## gas-phase ion-pair production with cation rearrangement (e⁻ + SnCl₃(OCH₂CF₃) → SnCl₃⁻ + OCH₂CF₃⁺ + e⁻)
PBE0-D3(BJ)//ωB97X-D3(BJ) results
remark: not checked against measurements
0 K thermochemical threshold energy: 6.89 eV

## bond scission in SiHBr₃* yielding SiHBr₂* + Br* on Si-terminated TiSi(210) (axes chosen so that b < c < a)
harmonic transition-state theory on RPBE//rev-vdW-DF2 results
remark: it probably has a faster way to split
decadic logarithm of the forward rate coefficient in s⁻¹ at 200 °C: 10.9
decadic logarithm of the forward rate coefficient in s⁻¹ at 300 °C: 11.2
decadic logarithm of the forward rate coefficient in s⁻¹ at 400 °C: 11.4
log10 of the site-normalized backward rate constant in s⁻¹ at unit coverages, 300 °C: 4.8
log10 of the probability of reaction per surface impingement from the gas at 300 °C: -2.0